Computed values

Crystal, Space group, System, Functional, Mean density of states in a window of roughly ±0.2 eV centred on E_F [states/eV per atom], Strain-induced change in total energy [meV atom⁻¹], avg. in-plane stress (+ = tension) [GPa]
Rh2NiAl4, "R-3m, no. 166", "biaxial ε_∥ = -1.5%, (0001) plane", HSE06, 0.195, 6.739, -5.213